Calculated properties

ordered Mg0.75Zn0.25Te in P-43m (temperature: 900, bands: hse06, carriers: holes, doping: 19) was studied in perturbation theory (r2SCAN), where its AMSET input high-frequency relative permittivity equals 5.6.
Within perturbation theory (r2SCAN), ordered CuGaTe1.5Se0.5 in C2 is found to have an AMSET input high-frequency relative permittivity of 11.2.